Calculated properties

Task: estimate the r²SCAN result for B2 C2 Mg3 O12 Si1 [No. 148].
Answer: calculated minimum direct energy gap 5.95 eV

Q: What does r²SCAN+U give for PbVO3 [Pnma]?
A: The ρ is 6.30 g/cc and the signed distance to the hull of all other phases (positive above) is 23 meV/atom.

Task: estimate the r²SCAN result for Zr6PtPb [Pm-3].
Answer: G-modulus 52 GPa and elastic modulus 136 GPa

Q: What does r²SCAN give for Gd3NbO7 (gadolinium niobium oxide) [No. 40] (remark: without LO-TO splitting)?
A: The ω_max(Γ) is 837 1/cm.

Q: What does HSE give for Li2SnS2 (lithium tin sulfide) [No. 164]?
A: The calculated band gap is 1.96 eV.

Task: estimate the r²SCAN+rVV10 result for Pr4BiPdTe3 (praseodymium bismuth palladium telluride) [No. 160].
Answer: G-modulus 25 GPa and elastic modulus 67 GPa

Task: estimate the r²SCAN+rVV10 result for the (011) face of Rb2SnTe4 (rubidium tin telluride) [No. 62] (remark: perhaps lowered by a distortion).
Answer: specific surface energy 0.31 J/m^2

As measured, WO3 (P21/c) has a cohesive energy of 2439.8 kJ/mol (standard enthalpy of atomisation at 298 K). As measured, WO3 (monoclinic, P21/c) has a density of 7.2 g/cm³.
Task: estimate the r²SCAN result for monoclinic WO3 [No. 14] (without spin polarization).
Answer: ρ 7.23 g/cc and cohesive energy of the solid 6.44 eV/atom

Q: What does HSE give for CaBiO3 (calcium bismuth oxide) [No. 146]?
A: The calculated minimum direct energy gap is 2.28 eV.

Q: What does r²SCAN give for the (110) face of Ge1 P2 Pt2 S1 [No. 29]?
A: The specific surface energy is 1.58 J/m^2.

Q: What does r²SCAN+D4 with the gap of HSE06, with independent particles give for Br2 Cd2 I2 Te3 [No. 164]?
A: The extinction coefficient κ of the film at a wavelength of 193 nm is 1.32 and the Re(ñ) of the film at 193 nm is 2.04.

Q: What does a learned potential, on a structure that the potential relaxed and DFT didn't give for F18 Fe1 Sb3 [No. 165]?
A: The V_MLIP (MLIP-relaxed geometry, not DFT-relaxed) is 13.23 Å³/atom, the energy of formation ΔEf from a machine-learned interatomic potential at the geometry optimized with that potential rather than DFT is -2.394 eV/atom and the energy relative to competing phases from a machine-learning potential, on a geometry optimized with the potential but not with DFT is -14 meV/atom.

Q: What does r²SCAN+rVV10 give for Sb(BO3)(TeO3) [P3]?
A: The average volume per atom is 12.4 Å³/atom.

Task: estimate the r²SCAN+rVV10 result for ordered Cd0.75Zn0.25S [No. 31].
Answer: formation enthalpy -0.83 eV/atom

Task: estimate the r²SCAN+rVV10 result for the (10-14) face of O3-type NaCoO2 (without spin polarization).
Answer: ionisation energy 3.74 eV

Q: What does linear response in r²SCAN give for rock-salt ScSe?
A: The EPC constant λ calculated with r2SCAN is 1.46.